Calculated properties

[WC] LaNi2SnP, film, in (100) orientation,, about 11 Å thick (on the ordered crystal's own axes): WF = 3.59 eV
[BEEF-vdW] Y4CuSeS2 [P2/m]: DOS near E_F (about ±0.4 eV) = 0.541 states/eV per atom
[DFT (r2SCAN)] L12 CrNi3 [Pm-3m], neutral Cr-on-Ni antisite, 32-atom cell (remark: doubtful): DOS near E_F (about ±0.4 eV) = 1.140 states/eV per atom, spin polarization P close to the Fermi level = 59.08 %, net μ_spin per cell = 13.77 μ_B, largest single-site spin moment (m_max) = 2.792 μ_B
[DFT (PBEsol)] Hf4AlC2Te(11-20) slab [P-6m2], 5.0 Å film: WF = 3.81 eV